DFT results

r2SCAN+rVV10 shifted to the HSE06 gap run on ZnInAlSe₄ (I4̄, no. 82) finished: refractive index in the long-wavelength limit = 2.52, high-frequency relative permittivity = 6.34, RI at 589 nm = 2.71, long-wavelength Δn = 0.040, birefringence at a wavelength of 589 nm = 0.064, direct-transition absorption onset at α = 1 × 10⁴ cm⁻¹ = 2.59 eV